Simulation summary

formula  space group  functional  real part of the dielectric function at 633 nm  imaginary relative permittivity (2nk) at 633 nm
NaPt3B  P6/mmm  r2SCAN meta-GGA  -9.4  18
BiCuMg<sub>14</sub>  P-6m2  r2SCAN meta-GGA  -31  18
Fe<sub>2</sub>LaC<sub>2</sub>  Fddd  r2SCAN meta-GGA  2.6  19
In<sub>5</sub>Ag<sub>3</sub>Ba<sub>2</sub>  P-4m2  r2SCAN meta-GGA  -5.2  17